First-principles data

RPBE run on rock-salt NbC (Fm-3m), (100) surface finished: DFT-RPBE H₂ dissociation barrier starting from the gas-phase molecule = 0.86 eV, E_TS for H₂ dissociation in RPBE = 0.86 eV, RPBE energy of H₂ fragments coadsorbed on neighboring sites = 0.76 eV